Task: estimate the DFT (LDA) result for Zn2GaSc3O8 (Cm).
Answer: hole eff. mass (directional harmonic avg.) 1.151 m_e